| Compound | Method | Remark | Smallest bond length between C of the adsorbate and W of the surface [angstrom] | d(W–C) in the adsorbate [angstrom] | d(W–H) in the adsorbate [angstrom] |
|---|---|---|---|---|---|
| adsorbed W(C6H6) on W(110) | rev-vdW-DF2 | an adsorbate's ring lies on the surface, and has nearly left its metal | 2.20 | 2.46 | 2.15 |